Simulation summary

Calculations on Sc on Ga's site next to interstitial N in wurtzite GaN (P63mc) (charge 0, spin 1/2, about C1 symmetry, nucleus: Ga with 4 N at 1.91 to 1.96 Å, 4.39 Å from the atom with the most spin) with r2SCAN on HSE06 geometries yield a ⁶⁹Ga quadrupole coupling constant of 7.42 MHz and an atomic spin population (Voronoi partitioning) of 0.003 electrons.
Calculations on N on O's site next to S on O's site in beta-Ga2O3 (C2/m) (charge 0, spin 1/2, on the O site with 3 Ga at a mean 1.91 Å and the O site with 3 Ga at a mean 1.87 Å, about C1 symmetry, nucleus: Ga with 3 O at 1.84 to 1.87 Å and 1 N at 1.89 Å, 1.89 Å from the atom with the most spin) with r2SCAN on HSE06 geometries (remark: this charge is never the stable one) yield a ⁶⁹Ga quadrupole coupling constant of 15.1 MHz and an atomic spin population (Voronoi partitioning) of -0.002 electrons.